At the r²SCAN level, an O atom (bonded to 1 In and 2 Ga; 3.06 Å from the defect) at an O vacancy holding two H (charge 0; as two H on metals; the missing O was bonded to 1 Ga and 3 Zn; nearest metals Zn at 1.7 Å, Zn at 2.0 Å, Ga at 2.3 Å, Zn at 2.9 Å and Ga at 3.2 Å) in amorphous multicomponent oxide with In, Ga and Zn cations in a mole ratio of 1:3:2 (remark: such values missed their lab check; a learned potential made the glass) shows a quadrupole coupling C_Q of ¹⁷O of 3.92 MHz and a field-gradient asymmetry η of 0.38.
According to r²SCAN, an O atom (bonded to 2 In and 1 Ga; 2.63 Å from the defect) at an O vacancy holding two H (charge 0; as two H on metals; the missing O was bonded to 3 In and 1 Zn; nearest metals In at 2.1 Å, In at 2.1 Å, Zn at 2.3 Å, In at 2.5 Å and Zn at 2.9 Å) in amorphous multicomponent oxide with In, Ga and Zn cations in a mole ratio of 3:1:1 (remark: such values missed their lab check; a learned potential made the glass; the sign means little, as η is near 1) has a quadrupole coupling C_Q of ¹⁷O of 4.43 MHz and a field-gradient asymmetry η of 0.90.